Computed values

Nb$_{2}$CoNi$_{3}$ in P6$_{3}$/mmc, (10$\bar{1}$0) surface, 8.2 Å thick layer
functional: DFT (PBEsol)
E$_{vac}$ − E$_{F}$: 4.4 eV

Ru$_{4}$Rh in P$\bar{3}$m1
functional: revTPSS
average DOS within approximately ±0.4 eV of the Fermi level: 0.924 states/eV per atom

Mg$_{6}$RhBi$_{2}$ in P$\bar{6}$2m, (10$\bar{1}$0) surface, 21.1 Å thick layer
functional: HSE03
remark: doubtful: it includes the strain energy of another functional's geometry
specific surface energy: 0.4 J/m2

Mn$_{3}$P in I$\bar{4}$, (100) surface, 8.8 Å thick layer
functional: SevenNet-0 (machine-learned potential)
specific surface energy: 2.2 J/m2

KReBr$_{6}$ in R$\bar{3}$, Mn$_{\mathrm{Re}}$ defect, sublattice concentration 1/4
functional: hybrid DFT (HSE06)
remark: doubtful
net spin magnetisation per cell: 8 μ_B
maximum site-projected spin moment: 3.602 μ_B

4H-Ge, Re$_{\mathrm{Ge}}$ defect (site 2 of 2), sublattice concentration 1/32
functional: DFT (r2SCAN)
remark: doubtful: the moment doesn't fit the electron count, so bands are partly filled on this k-mesh
computed occupied-unoccupied gap: 0.000 eV

CaPd$_{4}$Ga$_{6}$ in P$\bar{6}$m2, Au$_{\mathrm{Pd}}$ defect (9-fold site), sublattice concentration 1/12
functional: rev-vdW-DF2
remark: doubtful: it includes the strain energy of another functional's geometry
substitution energy: 0.6 eV

SrCuInSeS$_{2}$ in Cmc2$_{1}$
functional: DFT (PBEsol)
m$_{e}$*: 0.15 mₑ